ordered Ta0.25Nb0.75N (space group Pmm2, No. 25), neutral missing Nb atom (site 1 of 3), 32-atom host supercell
functional: GGA-PBEsol
mean outward relaxation of the nearest neighbours around the defect: 0.072 angstrom
largest atomic shift in the host crystal: 0.095 angstrom

ordered In0.8Al0.2As (space group Cm, No. 8), neutral missing As atom (site 1 of 5), 30-atom host supercell
functional: r²SCAN
mean outward relaxation of the nearest neighbours around the defect: -0.194 angstrom
largest atomic shift in the host crystal: 0.708 angstrom

PbFe2ZrO6 (space group R3), neutral Fe vacancy (site 2 of 2), 30-atom cell
functional: GGA-PBE
remark: not the ground state
mean outward relaxation of the nearest neighbours around the defect: 0.407 angstrom
largest atomic shift in the host crystal: 0.451 angstrom

WMo2S6 (space group Cm), neutral S vacancy (site 4 of 6), 27-atom cell
functional: PBE+D3(BJ)
mean outward relaxation of the nearest neighbours around the defect: -0.018 angstrom
largest atomic shift in the host crystal: 0.073 angstrom

ordered TaAs1.5P0.5 (space group Cm, No. 8), neutral missing Ta atom (next to 5 As, 3 P and 1 Ta), 36-atom host supercell
functional: GGA-PBEsol
mean outward relaxation of the nearest neighbours around the defect: -0.021 angstrom
largest atomic shift in the host crystal: 0.127 angstrom

MgCuSb (space group I-4m2), neutral Cu-on-Sb antisite, under -1.5% of biaxial strain in the (001) plane, 24-atom cell
functional: GGA-PBEsol
mean outward relaxation of the nearest neighbours around the defect: -0.002 angstrom
largest atomic shift in the host crystal: 0.126 angstrom

ordered In0.25Ga0.75S (space group P3m1, No. 156), neutral missing S atom (site 4 of 4), 32-atom host supercell
functional: r2SCAN+D3(BJ)
mean outward relaxation of the nearest neighbours around the defect: -0.138 angstrom
largest atomic shift in the host crystal: 0.139 angstrom

InAl2N3 (space group Cmc21, No. 36), neutral missing N atom (next to 3 Al and 1 In), 24-atom host supercell
functional: r²SCAN
mean outward relaxation of the nearest neighbours around the defect: -0.005 angstrom
largest atomic shift in the host crystal: 0.190 angstrom

Ba2ScTaO6 (space group P4/mmm, No. 123), neutral missing O atom (next to 1 Sc and 1 Ta), 30-atom host supercell
functional: GGA-PBEsol
mean outward relaxation of the nearest neighbours around the defect: 0.053 angstrom
largest atomic shift in the host crystal: 0.081 angstrom

ordered Hf0.25Zr0.75O2 (space group Pmm2, No. 25), neutral missing O atom (site 4 of 6), 24-atom host supercell
functional: GGA-PBEsol
mean outward relaxation of the nearest neighbours around the defect: -0.067 angstrom
largest atomic shift in the host crystal: 0.138 angstrom

alpha-aluminium fluoride, neutral missing Al atom, 32-atom host supercell
functional: GGA-PBEsol
mean outward relaxation of the nearest neighbours around the defect: -0.068 angstrom
largest atomic shift in the host crystal: 0.262 angstrom

FeMn (space group Pm-3m, No. 221), neutral missing Fe atom, 32-atom host supercell
functional: GGA-PBEsol
mean outward relaxation of the nearest neighbours around the defect: -0.075 angstrom
largest atomic shift in the host crystal: 0.075 angstrom